Crystal	System	Functional	Nearest-neighbor La–N distance (3 N atoms) [Å]	La–N bond-stretching force constant (3 nearest N neighbours) [eV/Å²]	4th shortest La–N interatomic distance [Å]	Spring constant along the line from lanthanum to the 4th closest nitrogen atom [eV/Å²]
InN	La substituting for In, neutral	r²SCAN	2.35	6.2	2.38	5.4